According to SevenNet-l3i5 (machine-learned potential), magnesium tin telluride (MgSnTe₂) (P3m1) has a lowest optical phonon at the zone centre (negative if imaginary) of 44.79 cm⁻¹.

At the PBEsol level, ZrRuAl2 (Cmcm) shows a lowest optical phonon at the zone centre (negative if imaginary) of 42.90 cm⁻¹.

According to PET-OMat-S (machine-learned potential), Cd5Hg2S6Se (Imm2) (+1% uniaxial strain along [100]) has a lowest optical phonon at the zone centre (negative if imaginary) of 23.84 cm⁻¹.

At the HISS level, francium potassium tantalum oxide (FrK₂TaO₄) (I4̄2m) shows a lowest optical phonon at the zone centre (negative if imaginary) of 48.94 cm⁻¹.

According to r2SCAN, HfCoGe2 (P4/nmm) (+3% biaxial strain in the (110) plane) has a lowest optical phonon at the zone centre (negative if imaginary) of 85.11 cm⁻¹.

At the PBEsol level, intermetallic W₂NiAl₃ (R3̄m) (with the lattice vectors of Ta₂NiAl₃) (remark: doubtful) shows a lowest optical phonon at the zone centre (negative if imaginary) of 95.89 cm⁻¹.

According to HSE06, L12 Pt₃Ni (remark: doubtful: the run may have ended in a false, metastable or unconverged electronic or spin state) has a lowest optical phonon at the zone centre (negative if imaginary) of 116.7 cm⁻¹.

At the PBEsol level, intermetallic Y₂Co₂RhSn (C2/m) (with the lattice vectors of Y₂Co₂RhGe) shows a lowest optical phonon at the zone centre (negative if imaginary) of 69.14 cm⁻¹.

At the LDA level, In₄N₂PSb (P3m1) (under biaxial strain of -3% in the (0001) plane) shows a lowest optical phonon at the zone centre (negative if imaginary) of 15.47 cm⁻¹.

According to PBEsol, gold gallium antimonide (Au₂GaSb) (R3m) has a lowest optical phonon at the zone centre (negative if imaginary) of 63.71 cm⁻¹, a resistivity from phonons at 300 K (in the basal plane) of 15.19 μΩ cm, a resistivity from phonons at 300 K (along c) of 17.57 μΩ cm, an electron-phonon coupling constant λ of 0.682 and an electrons' mean free path at 300 K of 7.050 nm.

According to r2SCAN, intermetallic Pd₃AgCu₂ (P3̄m1) has a lowest optical phonon at the zone centre (negative if imaginary) of 49.75 cm⁻¹.

At the r2SCAN level, Cs2Ag3H5 (C2/m) shows a lowest optical phonon at the zone centre (negative if imaginary) of -178.6 cm⁻¹, a mean electronic relative permittivity of 5.047 and a long-wavelength refractive index (mean over directions) of 2.247.

According to PET-OMat-S+D3(BJ) (machine-learned potential), GaCl₂I (C2/m) (external pressure of 6 GPa) has a lowest optical phonon at the zone centre (negative if imaginary) of -39.47 cm⁻¹.

According to BEEF-vdW, lead cadmium tin selenide (PbCdSn₂Se₄) (P2/m) (ε_biax = +1.6% in the (001) plane, all other strains zero) has a lowest optical phonon at the zone centre (negative if imaginary) of -46.59 cm⁻¹.

According to r2SCAN, 2H-SiGe ([112̄0], [0001] shear strain component = +3.6%) has a lowest optical phonon at the zone centre (negative if imaginary) of 77.16 cm⁻¹.

At the MACE-MPA-0 (machine-learned potential) level, HfRuIrAl (F-43m) (+1% uniaxial strain along [111]) shows a lowest optical phonon at the zone centre (negative if imaginary) of 153.9 cm⁻¹.